First-principles data

PBEsol gives K1 Li1 Se6 Ta2 [No. 146] a computed smallest direct gap of 0.433 eV.